r²SCAN predicts that chalcopyrite CuGaTe2 (I-42d) has a formation energy of -0.3 eV/atom. In the lab, it shows a formation enthalpy of -168.2 kJ/mol.

MACE-MPA-0 (machine-learned potential) predicts that CaCdZnSe3 (P3m1) has a formation energy of -1.0 eV/atom.

AM05 predicts that ScRu2 (P63/mmc) has a formation energy of -0.3 eV/atom.

PBEsol predicts that CuAu-I ordered In0.5Ga0.5As has a formation energy of -0.2 eV/atom.

PBE+D3(BJ) gives AuAlCl4 (C2/m) a formation energy of -1.0 eV/atom.

r²SCAN predicts that NbW3O8 (Cmmm) (remark: doubtful: it includes the strain energy of another functional's geometry) has a formation energy of -2.2 eV/atom.

PBEsol predicts that YAlN2 (I41/amd) has a formation energy of -1.4 eV/atom.

PBE predicts that VNbN2 (P321) (remark: doubtful: it includes the strain energy of another functional's geometry) has a formation energy of -1.2 eV/atom.